tetragonal Co3 Fe2 Ir1 Ti6 in I4mm, #107, -4.5% (110) biaxial strain; PBEsol; ε_zz (z normal to the (110) plane) 6.159 %
tetragonal ordered Mg0.5Cd0.5S in P4/mmm, #123; r2SCAN; volumetric mass density 4.355 g/cm^3; ⟨d_NN⟩ 2.674 Å; a-axis lattice constant 3.782 Å; c-axis lattice parameter 5.355 Å; S-site bond length averaged over the 6 nearest neighbours 2.675 Å
rhombohedral Bi1 Mn1 O1 in R-3m, #166; r2SCAN; volumetric mass density 8.164 g/cm^3; ⟨d_NN⟩ 2.425 Å; a-axis lattice constant 3.393 Å; c-axis lattice parameter 34.27 Å; Mn-site bond length averaged over the 4 nearest neighbours 2.047 Å
cubic Ag1 Cr4 Te8 Zn1 in F-43m, #216; PBEsol; magnetic moment per atom 0.81 μ_B/atom
monoclinic Mo2 Ni1 Si2 in C2/m, #12, under uniaxial strain of -1% in the [001] direction; r2SCAN; average volume per atom 13.2 A^3/atom
HfZrMo4O16 in Pm, +0.8% biaxial strain in the (001) plane; PET-OMAD-S (machine-learned potential); energy relative to the unstrained structure 0.772 meV/atom; ⟨σ_∥⟩ (tension positive) 0.846 GPa
1T-PtS2 in P-3m1, +3% biaxial strain in the (10-10) plane, other dimensions held; GLLB-SC; directionally averaged hole effective mass (harmonic mean) 0.647 m_e
MnAlGe in Pmmn, spins up-up-down-down; HSE06 (remark: doubtful: it includes the strain energy of another functional's geometry); ΔE vs. the calculation with initially parallel spins 9.553 meV per Mn atom
La3ZnN in P4/mmm; WC; density of states within about 0.2 eV of the Fermi energy 0.864 states/eV per atom
tetragonal Ba1 K2 Se4 Si1 in I-42m, #121; SG4; min. optical phonon freq. at Γ (imag. as negative) -35.13 cm⁻¹; mean clamped-ion dielectric constant 4.467; static refractive index n(0) averaged over directions 2.114; double refraction (n_e − n_o) 0.117
SnSbSe2 in P21/m, -1% biaxial strain in the (001) plane; r2SCAN; a-axis lattice constant 5.007 Å; b-axis length 4.075 Å; c-axis lattice parameter 11.30 Å; volumetric mass density 5.745 g/cm^3; ⟨d_NN⟩ 2.650 Å; shortest bond length from Sn to its first coordination sphere 2.728 Å
rhombohedral Al5 As4 In2 Sb3 in R3m, #160; LDA (remark: doubtful: it includes the strain energy of another functional's geometry); heat of formation -0.26 eV per atom
hexagonal Ag1 As2 Ba2 Li1 in P-6m2, #187; N12; conduction-band effective mass 0.05 m_e
VZn5Ag2 in I4/mmm, on the lattice of VAu5Ag2; r2SCAN (remark: doubtful); density of states within about 0.2 eV of the Fermi energy 0.401 states/eV per atom; maximum site-projected spin moment 2.521 Bohr magnetons
cubic Ge1 Pd7 in Fm-3m, #225, +2.4% (001) biaxial strain; PET-OMat-S (machine-learned potential); average volume per atom 15.4 A^3/atom
triclinic Al1 Li7 in P-1, #2; r2SCAN; average volume per atom 18.6 A^3/atom